rev-vdW-DF2 gives SnNb₂Te₆ [C2/m] an E_f of -0.23 eV per atom.
r2SCAN gives CoMo₂Ge [F4̄3m] an E_f of 0.14 eV per atom.
rVV10 gives C₅₄H₅₈Si₂ [P1̄] an E_f of -0.12 eV per atom.
LDA gives Sn₂MgSrSe₄ [Cmmm] an E_f of -1.04 eV per atom.
LDA predicts that GaCo₃Mg₂ [R3̄m] has an E_f of -0.13 eV per atom.
SevenNet-0 (machine-learned potential) predicts that Ag₇Cu [I4/mmm] (remark: doubtful) has an E_f of 0.04 eV per atom.
PBEsol gives Ta₂HfN [Cmc2₁] an E_f of -0.83 eV per atom.
r2SCAN predicts that ScSmP₂ [R3̄m] has an E_f of -1.58 eV per atom.
r2SCAN gives Sn₂Ga₂Co₃ [R3̄m] an E_f of 0.04 eV per atom.
LDA gives Ga₃ZnIr₄ [P4/mmm] (remark: doubtful: it includes the strain energy of another functional's geometry) an E_f of -0.38 eV per atom.
r2SCAN gives AgIn₂Sb [Amm2] (remark: doubtful: it includes the strain energy of another functional's geometry) an E_f of 0.03 eV per atom.
HSE06 gives AlCuTi [Imma] (remark: doubtful: it includes the strain energy of another functional's geometry) an E_f of -0.37 eV per atom.
MACE-MPA-0 (machine-learned potential) gives Ir₅Sc₄Y [P4/mmm] an E_f of -0.96 eV per atom.
PBEsol predicts that Ga₆NP₄As [P3m1] has an E_f of -0.28 eV per atom.
PBEsol gives ZrAuGa [P-6m2] an E_f of -0.67 eV per atom.
PET-OMat-S (machine-learned potential) gives C15 Os₂La an E_f of -0.04 eV per atom.
r²SCAN+rVV10 gives SiGeSb₂Se₆ [R3̄] (R3̄ ordering, 100% unlike pairs) (remark: doubtful: it includes the strain energy of another functional's geometry) an E_f of -0.33 eV per atom.
PET-OMat-S (machine-learned potential) gives PbRbI₃ [R3̄c] an E_f of -1.11 eV per atom.
PBEsol+D3 predicts that Al2Ga2SSe5 [P-3m1] (remark: doubtful: it includes the strain energy of another functional's geometry) has an E_f of -0.67 eV per atom.
PET-OMat-S (machine-learned potential) gives NiMn₄Ta₅ [P4/mmm] an E_f of -0.24 eV per atom.
PBEsol gives AlAgZr [P6̄2m] an E_f of -0.28 eV per atom.
MS-PBEl gives ZrHfS₃Te [P3m1] (remark: doubtful: it includes the strain energy of another functional's geometry) an E_f of -1.37 eV per atom.
PBEsol predicts that Al₂NiRu [P4/mmm] has an E_f of -0.73 eV per atom.
PET-MAD-S 1.6 (machine-learned potential) predicts that Sr2Mg5Si3 [P4mm] has an E_f of -0.32 eV per atom.